r2SCAN+rVV10 with HSE06 band edges run on AlP(111)A [F-43m] with a GaSe(0001) [P-6m2] overlayer finished: valence band lineup (GaSe measured from AlP) = -0.70 eV, conduction band lineup (GaSe measured from AlP) = -1.19 eV